Simulation summary

[PBEsol] trigonal Al6AsN5 in P31m: formation energy = -1.1 eV/atom
[SCAN] rhombohedral TaCu3S3Te in R3m (remark: doubtful: it includes the strain energy of another functional's geometry): formation energy = -0.6 eV/atom
[vdW-DF-cx] monoclinic Au2RbCs3As2 in Pm (remark: doubtful: it includes the strain energy of another functional's geometry): formation energy = -0.5 eV/atom
[RPA@r2SCAN] CrB-type VB: formation energy = -0.8 eV/atom; vs experiment: formation enthalpy = -138.49 kJ/mol (298 K)
[HSE06] TiNbSb in I4/mmm: formation energy = -0.5 eV/atom
[HSE06] CaMgLi in I4mm: formation energy = 0.0 eV/atom
[LDA] cubic Zr4C3N in Pm-3m: formation energy = -1.3 eV/atom
[PET-OMat-S (machine-learned potential)] tetragonal ZnRhNb in I4mm: formation energy = -0.3 eV/atom
[PBEsol] trigonal Zn3Hg4CdS8 in P3m1: formation energy = -0.5 eV/atom
[r2SCAN] Cs2ZnSnCl6 in Fm-3m: formation energy = -1.7 eV/atom
[r2SCAN] orthorhombic MoW2TaAs4 in Pmm2: formation energy = -0.2 eV/atom
[r2SCAN] rhombohedral Cr4Te5Se3 in R3: formation energy = -0.4 eV/atom
[r2SCAN] TiHf3B4 in Pmm2: formation energy = -0.8 eV/atom
[r2SCAN] rhombohedral ZnMnSe2 in R-3m (remark: not the ground state): formation energy = -0.7 eV/atom
[LDA] monoclinic MgGeO3 in P21/m (remark: doubtful: it includes the strain energy of another functional's geometry): formation energy = -2.4 eV/atom; vs experiment: MgGeO3 (phase not stated): formation enthalpy = -1208.3 kJ/mol, or -2.5046 eV/atom (298 K)
[r2SCAN+D3(BJ)] cubic SnHgMg2 in Fm-3m: formation energy = -0.2 eV/atom